DFT results

| crystal | case | functional | remark | stable charge state in the p-type limit (EF at the top of the 4H-SiC valence band) [e] | thermodynamically stable charge state with the Fermi level at the 4H-SiC CBM [e] |
|---|---|---|---|---|---|
| S occupying one C site near the interface between (11-20)-oriented 4H-SiC and its SiO2 overlayer | d = 2.2 Å into 4H-SiC from interface 1 | HSE06 hybrid DFT | one site in one model; shallow levels aren't counted | 1 | 0.00 |